Calculated properties

[HSE06] zinc-blende SiGe [F-43m], +1.2% uniaxial strain along [001]: lowest optical phonon at the zone centre (negative if imaginary) = 419.4 cm⁻¹
[MACE-MPA-0 (machine-learned potential)] rhombohedral V2O3, -3% biaxial strain in the (10-10) plane, other dimensions held: lowest optical phonon at the zone centre (negative if imaginary) = 184.4 cm⁻¹
[r2SCAN] Mn2GaC [P63/mmc], on the lattice of Mo2GaC: lowest optical phonon at the zone centre (negative if imaginary) = 65.17 cm⁻¹
[r2SCAN] ordered Na1.5Li0.5SrO2 [Cm, monoclinic], +1% biaxial strain in the (100) plane: lowest optical phonon at the zone centre (negative if imaginary) = 96.64 cm⁻¹, mean electronic relative permittivity = 3.113, long-wavelength refractive index (mean over directions) = 1.764